First-principles data

bare monoclinic HfO2(-111), C atom (bonded to 3 H and Si; one of 2 alike) of intact adsorbed SiMe2(NMe2)2, coverage 0.76 per nm² by HSE06 ΔSCF on r2SCAN+rVV10 geometries (remark: not checked against measurements; at best metastable, as a reacted form is lower) → C 1s BE shift referenced to C attached to 3 H and one Si in BDMADMS vapor 0.00 eV
an O vacancy with added 2 H near the interface of amorphous Al2O3 on amorphous InGaZnO4, 0.4 Å into the amorphous Al2O3 from interface 2 by HSE (remark: one site in one model; a metastable level; this method missed its lab check) → defect level (+1/0) above EV of a-InGaZnO4 2.07 eV
the gas-phase dissociative electron attachment e⁻ + ReO(OH) → ReO⁻ + OH by ωB97M-V//ωB97X-D3(BJ) (remark: not checked against measurements) → thermodynamic energy threshold E_thr at 0 K 3.43 eV
polar orthorhombic HfO2 with Ce substituting for 37.5% of the cations, stress-free, Hf20Ce12O64 SQS supercell, one configuration by r²SCAN (remark: not checked against measurements; the polar phase is strongly distorted) → polycrystalline bulk modulus in the Hill approximation 193 GPa, Hill shear modulus, GH 83 GPa
SiCl3OC(CH3)(CHC(CH3)(O))(ads) → SiCl2OC(CH3)(CHC(CH3)(O))(ads) + Cl(ads) on NiSi2(111) (Si-terminated) by rev-vdW-DF2 (remark: this method missed its lab check; a lower, chelated state may have been missed) → barrier height from the adsorbed reactant to the transition state 0.92 eV
gas-phase abstraction reaction of SiH2Cl2 with SiCl3 to give SiH2Cl and SiCl4 by ωB97M-V//ωB97X-D3(BJ) → ΔHr(T = 298 K) 4.3 kJ/mol, ΔG_rxn (100 °C, 1 bar) 9.2 kJ/mol, ΔG_rxn (200 °C, 1 bar) 10.5 kJ/mol, ΔG_rxn (300 °C, 1 bar) 11.7 kJ/mol, ΔG_rxn (400 °C, 1 bar) 12.8 kJ/mol
isolated O⁰–Cs⁰ atom pair, lowest state found, E_int/Vnn, with Vnn the nuclear repulsion energy by scalar-relativistic r2SCAN (remark: not checked against measurements) → screening function Φ(R = 0.5 Å) 0.0685, screening function Φ(R = 0.6 Å) 0.0470, screening function Φ(R = 0.7 Å) 0.0335, screening function Φ(R = 0.8 Å) 0.0240, screening function Φ(R = 0.9 Å) 0.0167, screening function Φ(R = 1 Å) 0.0111
reaction MoBr4(g) + 1/2 Si2H6(g) → Mo(s) + SiBr4(g) + 3/2 H2(g) by CCSD(T) with measured sublimation enthalpies → ΔH(298 K) of reaction -3.20 eV
the reaction Ru(cyclo[CH2CHCHCHCHCH])(cymene)* → Ru(cymene)* + cyclo[CH2CHCHCHCHCH]* on Ru(10-11), cymene: p-cymene by optB88-vdW//rev-vdW-DF2 (remark: this method puts whole depositions too far uphill) → energy change of the surface reaction, each species adsorbed on its own -0.76 eV
wurtzite GaN with Sc on 50% of the cation sites, with the dopants filling whole columns along c, stress-free, Ga24Sc24N48 cell, lowest unconstrained path found for polarization reversal in 48 formula units by HSE06 on r2SCAN+rVV10 geometries → computed band-gap energy (at the transition state) 2.73 eV
wurtzite ZnO doped with 50% Mg on the cation sites, (0001) film, +2% biaxial strain, one Zn24Mg24O48 SQS, single-domain by r2SCAN+rVV10 (remark: not checked against measurements) → stiffness coefficient C11 200 GPa, stiffness coefficient C12 113 GPa, stiffness coefficient C13 107 GPa, stiffness coefficient C33 124 GPa, stiffness coefficient C44 54 GPa
Rh [#225], unsupported 0.76-nm-thick nanosheet with (100) faces, made, 4 monolayers, 300 K, transport along [011], projected onto atomic spheres by r²SCAN (remark: magnetic here, unlike the bulk, perhaps spuriously; functionals differ widely on its moments) → G_layer/G_total (ballistic, layer 1 from the top) 26.7 %, G_layer/G_total (ballistic, layer 2 from the top) 23.3 %
interstitial H near the interface of amorphous Al2O3 on β-Ga2O3(-201), on the a-Al2O3 side, 1.1 Å from interface 2, bonds: 1 O at charge +1, 1 Ga at charge -1 by HSE (remark: one site in one model; shallow levels aren't counted) → stable charge with the Fermi level at the VBM of β-Ga2O3 1 e, stable charge with the Fermi level at the CBM of β-Ga2O3 -1 e
wurtzite Ga0.75Sc0.25N doped with 8.33% Y on the cation sites, stress-free, Ga32Sc12Y4N48 SQS supercell, one configuration by GGA-PBEsol (remark: not checked against measurements) → longitudinal acoustic velocity along c (open circuit) 6.74 km s⁻¹
V_O near the interface of amorphous SiO2 deposited on monolayer MoS2, 2.5 Å into the amorphous SiO2 from interface 1, total charge +1, reaction: Si-H-Si → Si-Si + H on a nearby anion by HSE06+D3(BJ) (remark: one path at one site in one model; the products have a lower arrangement; not checked against measurements) → Ea,rev 2.16 eV, energy of reaction (final minus initial state) 0.64 eV
interstitial-type H defect near the interface of an orthorhombic Hf0.5Zr0.5O2(100) layer on non-crystalline SiO2, on the a-SiO2 side, 0.9 Å from interface 1, bonds: 1 O at charge +1, 1 Si at charge -1 by TASK (remark: one site in one model; the H stays a proton, with its electrons on the stack's own atoms; the same calculation in HSE06 missed its lab check) → effective Hubbard correlation energy U of the defect at charge 0 -3.63 eV